DFT results

[HSE06 (partly with r2SCAN force constants) + T-matrix and Boltzmann transport] 4H-SiC, niobium incorporated on the carbon sublattice, 4H, C(k) site, q = +1, off-center Nb, no phonon-carrier scattering, n_def = 1×10²⁰ cm⁻³, orientational average (remark: the same calculation in r2SCAN missed its lab check on dopants that give free carriers; the defect's scattering is probably a little low; from a small supercell, whose images affect the defect strongly): κ_ph at 300 K for a 20 nm phonon-boundary scattering length = 20.6 W m⁻¹ K⁻¹, κ_ph at 300 K for a 100 nm phonon-boundary scattering length = 36.6 W m⁻¹ K⁻¹, κ_ph at 300 K for a 1000 nm phonon-boundary scattering length = 58.4 W m⁻¹ K⁻¹
[PBEsol (partly with r2SCAN force constants) + T-matrix and Boltzmann transport] wurtzite AlN (P63mc), Mo on Al's site, charge +3, no free-carrier scattering, 1e20 defects/cm³ (remark: the same calculation in r2SCAN missed its lab check on dopants that give free carriers; the defect's scattering is probably a little low; from a small supercell, whose images affect the defect strongly): lattice thermal conductivity perpendicular to the c axis at 300 K = 111 W m⁻¹ K⁻¹, lattice thermal conductivity along the c axis at 300 K = 103 W m⁻¹ K⁻¹
[PBEsol (partly with r2SCAN force constants) + T-matrix and Boltzmann transport] ZnInGaO4 (R3m, rhombohedral), vanadium incorporated on the indium sublattice, ordered structure, charge state +2, phonon-carrier scattering neglected, directionally averaged (remark: the same calculation in r2SCAN missed its lab check on dopants that give free carriers; the defect's scattering is probably a little low; the change in the bonds probably reaches beyond the atoms calculated; the real, disordered material conducts heat much less well): k_L (300 K, defect conc. 1e17 cm⁻³) = 23.2 W m⁻¹ K⁻¹, lattice thermal conductivity at 300 K for a defect concentration of 1 × 10¹⁸ cm⁻³ = 23.1 W m⁻¹ K⁻¹, phononic thermal conductivity at 300 K with 1 × 10¹⁹ defects per cubic centimetre = 22.1 W m⁻¹ K⁻¹, phononic thermal conductivity at 300 K with 1 × 10²⁰ defects per cubic centimeter = 17.2 W m⁻¹ K⁻¹, phonon thermal conductivity at 300 K and a defect density of 1 × 10²¹ cm⁻³ = 9.10 W m⁻¹ K⁻¹
[PBEsol (partly with r2SCAN force constants) + T-matrix and Boltzmann transport] diamond (C), substitutional magnesium dopant, defect conc. 1E20/cm3, q = +1, 3 unpaired e⁻, excl. free-carrier scattering (remark: the same calculation in r2SCAN missed its lab check on dopants that give free carriers; leaves out scattering by the defect's spin or reorientation; from a small supercell, whose images affect the defect strongly): lattice thermal conductivity at 300 K with defect scattering from the mass difference only = 1230 W m⁻¹ K⁻¹, lattice thermal conductivity κ_L at 300 K including only the force-constant perturbation of the defect = 654 W m⁻¹ K⁻¹